{"compound": "Be11C4N2", "space_group": "Amm2", "method": "r²SCAN+rVV10", "formation energy per atom [eV/atom]": -0.5}
{"compound": "Sc2FeGa8", "space_group": "P4/mmm", "method": "DFT-r2SCAN", "formation energy per atom [eV/atom]": -0.4}
{"compound": "GdNiSi2", "space_group": "Cmcm", "method": "r²SCAN+rVV10", "formation energy per atom [eV/atom]": -0.9}
{"compound": "YHfAs", "space_group": "I4/mmm", "method": "DFT-r2SCAN", "formation energy per atom [eV/atom]": -1.0}
{"compound": "Sr2NF", "space_group": "R-3m", "method": "r²SCAN+rVV10", "formation energy per atom [eV/atom]": -2.1}
{"compound": "AgCuBr4", "space_group": "P4_2/m", "method": "r²SCAN+rVV10", "formation energy per atom [eV/atom]": -0.2}
{"compound": "BaLaCoO4", "space_group": "I4mm", "method": "r²SCAN+U", "formation energy per atom [eV/atom]": -2.6}
{"compound": "ScV2Sb", "space_group": "Fm-3m", "method": "DFT-r2SCAN", "formation energy per atom [eV/atom]": -0.4}